Q: What does LDA (VWN) give for LaO2 (Fm-3m, No. 225)?
A: The density of states within about 0.2 eV of the Fermi level is 1.886 states/eV per atom and the mean Fermi velocity is 1.641 10⁵ m/s.